Simulation summary

crystal & symmetry & case & method & result \\
\hline
TaNi$_{2}$Si$_{2}$ & Fmmm & - & GGA-PBEsol & density of states within about 0.4 eV of the Fermi energy 0.513 states/eV per atom; max. Γ phonon freq. (computed cell) 560.1 cm-1 \\
FePtNi10 & C2/m & -2.4% uniaxial strain along [010] & optB86b-vdW & density of states within about 0.4 eV of the Fermi energy 1.319 states/eV per atom; spin polarisation in the vicinity of the Fermi level -55.75 %; largest local magnetic moment (spin contribution) 2.891 μ_B \\
AlBiSe$_{2}$ & C2/c & in the unit cell of AlBiS$_{2}$ & optB88-vdW & density of states within about 0.4 eV of the Fermi energy 0.119 states/eV per atom \\
PdPtGe$_{2}$ & Pmn2$_{1}$ & - & HSE12s & density of states within about 0.4 eV of the Fermi energy 0.234 states/eV per atom; max. Γ phonon freq. (computed cell) 251.1 cm-1; E$_{mix}$ (ref. PtGe and PdGe, both Pnma) -11.57 meV atom⁻¹ \\
TaNbPt$_{2}$Pd$_{8}$ & C2/m & - & GGA-PBEsol & density of states within about 0.4 eV of the Fermi energy 0.659 states/eV per atom; arithmetic mean of the Voigt and Reuss shear moduli 90.96 GPa; Hill-averaged Young's modulus 240.5 GPa; max. Γ phonon freq. (computed cell) 219.0 cm-1; E$_{mix}$ (ref. NbPtPd$_{4}$ and TaPtPd$_{4}$, both Cmmm) 0.058 meV atom⁻¹; polycrystalline Poisson's ratio ν (Hill average) 0.322 \\
Lu$_{2}$InSn$_{3}$O$_{6}$ & C2/m & biaxially strained by -3% in the (010) plane & r2SCAN+SOC & density of states within about 0.4 eV of the Fermi energy 0.122 states/eV per atom; direction-averaged in-plane stress σ$_{ip}$ (positive for tension) -7.287 GPa \\
Cr2Pt4NiPd & I4/mmm & - & r2SCAN+rVV10 & density of states within about 0.4 eV of the Fermi energy 0.965 states/eV per atom; spin polarisation in the vicinity of the Fermi level 29.66 %; largest local magnetic moment (spin contribution) 3.113 μ_B \\
AgAuGe$_{2}$Se$_{2}$S$_{4}$ & Cm & - & rVV10 & density of states within about 0.4 eV of the Fermi energy 0.430 states/eV per atom; max. Γ phonon freq. (computed cell) 383.7 cm-1 \\
rhenium(VI) oxide & P6$_{3}$22 & - & r²SCAN & density of states within about 0.4 eV of the Fermi energy 0.259 states/eV per atom; total energy with respect to the Pm$\bar{3}$m structure 72.03 meV atom⁻¹ \\
OsAlO$_{4}$ & P2$_{1}$/c & - & rev-vdW-DF2 & density of states within about 0.4 eV of the Fermi energy 0.529 states/eV per atom; spin polarisation in the vicinity of the Fermi level -17.45 %; largest local magnetic moment (spin contribution) 0.460 μ_B \\
Zr$_{8}$LiPdAg$_{2}$ & I4/mmm & - & LDA & density of states within about 0.4 eV of the Fermi energy 0.787 states/eV per atom \\
V$_{2}$SiO$_{5}$ & I4$_{1}$/amd & - & GGA-PBEsol & density of states within about 0.4 eV of the Fermi energy 0.607 states/eV per atom; spin polarisation in the vicinity of the Fermi level 77.85 %; arithmetic mean of the Voigt and Reuss shear moduli 86.88 GPa; Hill-averaged Young's modulus 227.4 GPa; stiffness matrix element C11 345.5 GPa; stiffness matrix element C12 186.9 GPa \\
RhPdZnGa & Cmm2 & - & LDA & density of states within about 0.4 eV of the Fermi energy 0.355 states/eV per atom \\
TiMoGeC$_{3}$ & P3m1 & in the unit cell of TiMoSiC$_{3}$ & r²SCAN & density of states within about 0.4 eV of the Fermi energy 0.162 states/eV per atom \\
Hf$_{2}$Ta$_{3}$NbC$_{4}$ & C2 & - & GGA-PBEsol & density of states within about 0.4 eV of the Fermi energy 0.319 states/eV per atom; arithmetic mean of the Voigt and Reuss shear moduli 141.6 GPa; Hill-averaged Young's modulus 351.7 GPa; max. Γ phonon freq. (computed cell) 710.0 cm-1; E$_{mix}$ (ref. HfNb$_{2}$C$_{2}$ and HfTa$_{2}$C$_{2}$, both Immm) -1.376 meV atom⁻¹; polycrystalline Poisson's ratio ν (Hill average) 0.242 \\
ZrTiPSe$_{2}$ & P2/m & - & r²SCAN & density of states within about 0.4 eV of the Fermi energy 0.372 states/eV per atom \\